According to r2SCAN-D4/SMD//B3LYP-D4 with no outer waters, the aqueous conversion of [VOCl2(H2O)3]⁺ (distorted octahedral, singlet) to [VOCl2(H2O)2]⁺ (square pyramidal, singlet) (balanced by liquid water) (remark: not checked against measurements) has a standard free energy change ΔG° at 25 °C of 20.1 kJ/mol.
According to DFT (PBEsol), anatase-type TiO₂ containing 1 oxygen vacancy and 1 Ti-site Ca for every 12 formula units (minimum-energy configuration among those tried, stress σ = 0, SG Cm, ideal anatase axes a ≤ b) (remark: the same calculation in PBEsol on the r2SCAN+rVV10 structure missed its lab check) has an optical relative permittivity parallel to a of 5.90, an ε∞ (E ∥ b) of 6.18 and a clamped-ion dielectric constant in the c direction of 5.78.
At the HSE06 on r2SCAN geometries level, a Zn atom (bonded to 4 O; 3.32 Å from the defect) at an O vacancy holding one H (charge -1; as H on metal; the missing O was bonded to 1 In, 1 Ga and 2 Zn; nearest metals Zn at 1.9 Å, Ga at 1.9 Å, In at 2.3 Å, Zn at 2.4 Å and Ga at 3.5 Å) in amorphous InGaZnO4 of low density (5.53 g/cm³) (remark: such values missed their lab check; a learned potential made the glass; it may ionize in a larger cell; metals trap two of the electrons, and in HSE06 such forms are almost never as stable as charge +1; the sign means little, as η is near 1) shows a ⁶⁷Zn quadrupole coupling C_Q (eQV_zz/h) of 29.7 MHz.
At the rev-vdW-DF2 on r2SCAN+rVV10 geometries level, the reaction Si-N + NH3 → Si-NH2 + H-N of one molecule with one Si-N bond in amorphous Si2N2O (at one 1.75 Å bond picked as typical, with the attacked Si bonded to 4 N, and the leaving N to 3 Si at angles of 90° and 151° to the bond) (remark: barely checked against measurements; a learned potential made the glass; other bonds change too; probably about 0.2 eV too low, to judge by coupled cluster on molecules; the highest of 2 saddles; leaves out any barrier to the bond's final parting) shows a transition state energy ETS (referenced to the free gas and pristine glass) of 2.88 eV.
According to DFT (PBEsol), the band of the free N-H stretch of hydrogen-bonded NH2 bonded to Hf and Si (one mode per cell) at the reacting site after the step N-H* + Hf(OMe)4 → N-Hf(OMe)3* + MeOH on β-Si3N4(0001) with 6.0 NH2 and 6.0 NH per nm² (1.5 nm² cell) (remark: not checked against measurements; the product may have lower forms) has an IR intensity per cell with the field normal to the surface of 0.1 km/mol.
At the PBEsol (partly with r2SCAN force constants) + T-matrix and Boltzmann transport level, Re on Ge's site in diamond-cubic Ge in Fd-3m (charge -1, no free-carrier scattering) (remark: the same calculation in r2SCAN missed its lab check on dopants that give free carriers; the host's gap nearly or wholly closes in this functional) shows a defect concentration nd that lowers κL by 10% at 300 K of 1e+19 cm^-3 and a defect concentration nd that lowers κL by 50% at 300 K of 2.2e+20 cm^-3.
At the r2SCAN-D4/SMD//B3LYP-D4 level, Si-O bond breaking by HCl(aq) in SiO₂ modeled as a SiF₃-OSiH₃ cluster (3 additional explicit water molecules, 1 M preassociated etchant, associative pathway) (remark: this method missed its lab check) shows a free energy of activation ΔG_act (25 °C, max. rise from reactants or any prior minimum) of 79.3 kJ/mol and a log10(k_Eyring/s⁻¹) per bond at 25 °C with 1 mol/L pre-associated etchant of -1.1.
At the LAK ΔSCF on r2SCAN geometries level, an O atom (of a hydroxyl; neighbours Ga at 1.94 Å (which has 5 O), In at 2.18 Å (6 O), In at 2.54 Å (6 O); H at 1.022 Å; 1.02 Å from the defect) at interstitial H (charge +1; as a hydroxyl; nearest metals Ga at 2.4 Å, Ga at 2.5 Å, In at 2.5 Å, In at 2.6 Å and Ga at 3.1 Å) in amorphous InGaO_x (In/Ga = 1/1) (remark: a learned potential made the glass; without the cell's charged background, about 0.2 eV higher per unit of positive charge) shows a ΔBE(O 1s) relative to the O mean in the defect-free film of 1.27 eV.
At the DFT (r2SCAN) level, interstitial hydrogen in amorphous indium gallium zinc oxide (In:Ga:Zn = 1:1:4) (remark: a learned potential made the glass; not checked against measurements; the RPA puts such levels lower in energy; some of its traps are shallow in r2SCAN, and may ionise in a larger cell) shows a standard deviation across samples of the thermodynamic (+1/-1) transition level, each charge state at its most stable site of 0.27 eV.
According to rev-vdW-DF2, isolated Sn atom on substrate-free 1H-NbS₂ single layer with a through-thickness S divacancy, one S atom missing from each face at the same lateral site (remark: not checked against measurements) has an out-of-plane migration barrier through the layer from the landing site of 2.03 eV.
According to a mean-field microkinetic model on rev-vdW-DF2 (worse than guessing on published processes), thermally driven ALD of molybdenum on molybdenum (110) with Mo(C5H7O2)3, O₃ and H₂ dosed in that order (doses: 10 Pa for 2 s then 100 Pa for 10 s then 100 Pa for 10 s, with 5 s purges, acac: acetylacetonate) (remark: this model missed its lab check; the precursor already loosens a ligand as it lands; the model has no sink for the precursor's carbon, so any that stays limits growth; saturation is unsure, as dense layers rebuild the surface; no growth of Mo, with solid MoO2 favoured; that may be false, as this functional puts deposition too far uphill) has a net areal density of Mo atoms added per cycle at 100 °C of 0.00 atoms/nm², a net areal density of Mo atoms added per cycle at 200 °C of 0.00 atoms/nm² and a net areal density of Mo atoms added per cycle at 300 °C of 0.00 atoms/nm².
According to ωB97M-V/C-PCM//B3LYP-D4, the aqueous oxidation of the Ge-Si bond of Ge(SiH3)(OH)2-SiH3 (a cluster model of SiGe) by HO2⁻ (3 further explicit waters, etchant at 1 mol/L, multistep oxidation) (remark: this method missed its lab check; no saddle was found, so a constrained structure stands in for it) has a G(TS1) − G(separated reactants) for Ge–O formation at 25 °C of 19.9 kJ/mol.